| compound | symmetry | case | theory | remark | result | experimental value |
|---|---|---|---|---|---|---|
| ZnTiTe4(1 0 0) surface | P2/m | 11.8 Å film | PBEsol | - | surface energy 0.1 J m-2 | - |
| LaSr(11-20) surface | P-6m2 | 5.8 Å film | PBEsol | - | vacuum work function 2.6 eV | - |
| ZrHfCo4Si4 | Cmmm | - | LAK | - | density of electronic states g(E) within roughly 0.4 eV on either side of the Fermi level 0.423 states/eV per atom | - |
| cuprite Cu2O(1 1 1) surface | - | 4.9 Å film | LDA | - | theoretical band gap 0.8 eV | bulk Cu2O (cuprite, Pn-3m): band gap 2.2 eV |
| BiIn(1 0 0) surface | P4/nmm | 7.3 Å film | PBEsol | - | vacuum work function 4.0 eV | - |
| SiGeN2O | P21 | - | LDA | - | average volume per atom 13 Å^3/atom | - |
| Al2CTe(11-20) surface | R3m | 11.0 Å film | PBEsol | doubtful: it includes the strain energy of another functional's geometry | surface energy 0.5 J m-2 | - |
| OsSe2 | Pa-3 | S substituting for Se, 1 in 16 | PBE | doubtful | density of electronic states g(E) within roughly 0.4 eV on either side of the Fermi level 0.099 states/eV per atom | - |
| V3Mn3Sn2 | P-6m2 | - | PET-OMat-S (machine-learned potential) | - | E_f 0.0 eV/atom | - |
| AlGaIn2Sb4 | P-4m2 | Si_Ga center, 1 in 4 | r2SCAN | doubtful | substitutional energy 1.5 eV | - |
| In2AuNi3 | I4mm | - | PBEsol | - | E_f 0.0 eV/atom | - |
| Os3LuB2 | P6/mmm | - | r2SCAN | - | density of electronic states g(E) within roughly 0.4 eV on either side of the Fermi level 0.552 states/eV per atom | - |
| HgZnS2 | P3m1 | (11-20) surface, 5.9 Å film | PBEsol | - | mean nearest-neighbour distance 2.322 angstrom; vertical distance between the film's topmost and bottommost nuclei 4.427 angstrom; shortest interatomic distance 2.244 angstrom | - |
| Sn2MgGeO4 | - | two-dimensional structure | MACE-MPA-0 (machine-learned potential) | doubtful: the cell and its end members may not have kept one structure | mixing enthalpy ΔH_mix with respect to MgSn3O4 and MgGe3O4 in the same 2D structure 11.39 meV atom⁻¹ | - |
| ilmenite SnCdO3 | - | - | PBEsol | - | average volume per atom 13 Å^3/atom | - |
| MgLaGa | P31m | neutral Mg-on-La antisite, 27-atom cell, from the pure elements | PET-OMat-S (machine-learned potential) | - | formation energy E_f 1.1 eV | - |
| NiPtSi2(1 0 0) surface | Pmn21 | 5.2 Å film | PBE | - | density of electronic states g(E) within roughly 0.2 eV on either side of the Fermi level 0.472 states/eV per atom | - |
| TiWO5 | Pmn21 | (100) surface, 3.8 Å film | r2SCAN | - | E_vac − E_CBM 4.1 eV | - |
| Al2Fe4WV | P4/mmm | - | PBEsol | - | length of lattice vector a 4.043 angstrom; unit-cell parameter c 5.718 angstrom | - |
| Co4NbTa | F-43m | Ta_Co (q = 0) center, 24-atom cell | PBE | - | density of electronic states g(E) within roughly 0.4 eV on either side of the Fermi level 1.322 states/eV per atom | - |
| Al2CuAg(11-20) surface | R3m | 4.3 Å film | PBE | - | theoretical band gap 0.0 eV | - |
| WN(10-10) surface | P63mc | 10.0 Å film | PBEsol | - | surface energy 1.4 J m-2 | - |
| NaKH2SeS | Pm | - | PBE | - | average volume per atom 24 Å^3/atom | - |
| MoCrB2 | I41md | (110) surface, 5.4 Å film | PBE | doubtful | mean nearest-neighbour distance 1.990 angstrom; vertical distance between the film's topmost and bottommost nuclei 4.324 angstrom; shortest interatomic distance 1.760 angstrom | - |
| SnHfS2Se2 | P2/m | two-dimensional structure, 3 layers | rVV10 | - | theoretical band gap 0.0 eV | - |
| NbZr3N4 | Cmmm | F_N center (next to 1 Nb and 5 Zr), 1 in 16 | PBEsol | - | substitutional energy 0.4 eV | - |
| MoWNb(0 1 0) surface | Fmm2 | 9.0 Å film | PBE | - | vacuum work function 4.7 eV | - |
| ZrHf3O8 | P1 | - | PBEsol | - | HfO2–ZrO2 mixing energy (P21/c endmembers as reference) 0.672 meV atom⁻¹ | - |
| TiSe(0 0 1) surface | Pnma | 9.4 Å film | r2SCAN | - | density of electronic states g(E) within roughly 0.2 eV on either side of the Fermi level 0.758 states/eV per atom | - |
| GaIn3O6 | R3 | - | PBEsol | - | low-frequency dielectric constant 14 | - |
| 2H-SnS2 | P-3m1 | two-dimensional structure, 3 layers | optB88-vdW | - | E_vac − E_CBM 5.4 eV | SnS2 (P-3m1): electron affinity 4.16 eV (single crystal, 300 K, slight surface contamination, possible band bending, XPS and IPES) |
| TiHf2C3 | P-3m1 | - | PBEsol | - | C33 472.2 GPa; C44 193.8 GPa; ν (Hill average) 0.204; longitudinal acoustic velocity (polycrystalline average) 6.830 km s⁻¹; polycrystalline transverse sound velocity 4.167 km s⁻¹; θ_D from the mean sound velocity 606.2 K | - |